{"formula": "Al2Zn3Ni5", "sg": "P4/mmm, No. 123", "xc": "r2SCAN", "E_f [eV atom⁻¹]": -0.42}
{"formula": "Mn2FeCl6", "sg": "P-421m", "xc": "r²SCAN+U", "E_f [eV atom⁻¹]": -1.47}
{"formula": "beta-B2O3", "sg": "Cmc2_1, No. 36", "xc": "r²SCAN+rVV10", "E_f [eV atom⁻¹]": -2.58, "observed": "B2O3 (phase not stated): formation enthalpy -1273 kJ/mol (298 K)"}
{"formula": "PbGe2O6", "sg": "P-31m, No. 162", "xc": "r2SCAN", "E_f [eV atom⁻¹]": -1.54}